Computed values

* Cs2NaLiGe2F12 (C2): HSE06 hybrid DFT (remark: doubtful: it includes the strain energy of another functional's geometry) mixing energy relative to CsLiGeF6 and CsNaGeF6 in the P312 structure 2.999 meV atom⁻¹